Calculated properties

Within HSE06-D3(BJ)//r2SCAN+rVV10 with a CCSD(T) cluster correction, the etch step (*O)SiF3 + HBr(g) → *OH + SiBrF3(g) (HBr breaking the last Si-O back bond; once the site has reacted with 2 HF) on OH-terminated SiO2(101) (α-cristobalite, single silanols, 4.9 OH nm⁻²) (1.63 nm² surface cell) (remark: r2SCAN+rVV10 missed its lab check on barriers; a higher saddle may lie on the way; the saddle covers only a later part of the step) is found to have an activation barrier (from the adsorbed state) of 1.36 eV.

Within HSE06-D3(BJ)//r2SCAN+rVV10 with a ωB97M-V cluster correction, the etch step (*Ge)2GeCl2 + H2O(g) → (*Ge)GeCl2(OH) + *GeH (H2O breaking the Ge-Ge back bond; once the site has reacted with 1 Cl2) on Ge(100)-(2×1), with one Cl on each dimer atom (1.28 nm² cell) (remark: r2SCAN+rVV10 missed its lab check on barriers; a higher saddle may lie on the way; includes the strain of a crowded layer; the saddle covers only a later part of the step) is found to have an activation barrier (from the adsorbed state) of 0.71 eV, a transition-state energy (relative to the separated reactants) of 0.32 eV and an overall barrier (largest rise from any state to a later one) of 0.71 eV.

Within r2SCAN+rVV10, the reaction Si-H* + Ta(NtBu)(NEt2)3 → Si-Ta(NtBu)(NEt2)2* + HNEt2 (ligand exchange on a hydrogen-ended surface) on Si(100)-(2×1), with one H on each dimer atom (1.18 nm² cell) (remark: not checked against measurements; crowded by its periodic images) is found to have an activation barrier (from the adsorbed state) of 0.76 eV, a transition-state energy (relative to the separated reactants) of -0.17 eV and a reverse barrier (from the adsorbed products) of 0.32 eV.

The etch step (*GeH)(*Si)2Si(OH) + HF(g) → (*GeH)(*Si)SiF(OH) + *SiH (HF breaking the Si-Si back bond) on Si0.5Ge0.5(100), with OH on each dimer's Si and H on its Ge, on alternate sides of the row (at a site where one Si atom starts bonded to O at 1.66, Si at 2.35, Si at 2.37, Ge at 2.47 Å, 1.22 nm² cell) was studied in HSE06-D3(BJ)//r2SCAN+rVV10 (remark: r2SCAN+rVV10 missed its lab check on barriers; one random arrangement of the alloy), where its activation barrier (from the adsorbed state) equals 1.88 eV, its transition-state energy (relative to the separated reactants) equals 1.25 eV and its reverse barrier equals 2.07 eV.

The reaction N-H* + VO(OiPr)3 → N-VO(OiPr)2* + iPrOH (first ligand exchange) on β-Si3N4(0001) with 6.0 surface NH2 and 6.0 surface NH species per square nanometre (1.50 nm² surface cell) was studied in ωB97M-V//r2SCAN+rVV10 (remark: r2SCAN+rVV10 missed its lab check on barriers), where its activation barrier (from the adsorbed state) equals 1.17 eV, its transition-state energy (relative to the separated reactants) equals 0.20 eV, its reverse barrier (from the adsorbed products) equals 0.87 eV and its overall barrier (largest rise from any state to a later one, desorption included) equals 1.17 eV.